First-principles data

YCrO3 (R-3c) by r2SCAN (remark: not the ground state) -> frequency of the lowest Γ-point optical mode (negative values denote imaginary frequencies) -92.57 1/cm
TiCr5 (C2/m), -1.6% biaxial strain in the (010) plane by PBEsol (remark: without LO-TO splitting) -> maximum zone-center phonon frequency (no LO-TO splitting) 374 1/cm